Within AM05, the (001) surface of SnGeO4 [P-421m] (6.1 Å film) is found to have an ionization energy of 7.7 eV.
ordered Ta0.5Nb0.5Te4 [P422] was studied in PET-OMat-S (machine-learned potential), where its incompressibility equals 28 GPa.